DFT results

An O atom (bonded to 3 Ga; 2.81 Å from the defect) at an O vacancy holding one H (charge -1; as H on metal; the missing O was bonded to 3 Ga; nearest metals Ga at 1.9 Å, Ga at 1.9 Å, Ga at 2.0 Å, Ga at 2.6 Å and Ga at 3.2 Å) in a-Ga2O3 was studied in DFT-r2SCAN (remark: not checked against measurements; a learned potential made the glass; metals trap two of the electrons; without the cell's charged background, about 0.2 eV higher per unit of positive charge; with the core hole its sign may differ), where its initial-state O 1s binding-energy shift (relative to its element's mean in the defect-free film) equals 0.11 eV and its initial-state O 1s binding-energy shift (relative to the same atom without the defect) equals -0.40 eV.

The Ru(i) defect in α-aluminum oxide (charge 0, spin 1, about S6 symmetry, nucleus: O with 4 Al at 1.86 to 1.98 Å, 4.68 Å from the atom with the most spin, mean of 6 alike) was studied in PBEsol on HSE06 geometries (remark: the ground state is unsure), where its isotropic ¹⁷O hyperfine coupling a equals -2.36 MHz, its axial ¹⁷O hyperfine coupling b (A∥ = a + 2b) equals -0.26 MHz, its quadrupole coupling eQVzz/h of ¹⁷O equals 2.18 MHz and its net spin on the atom (in its Voronoi cell) equals 0.003 electrons.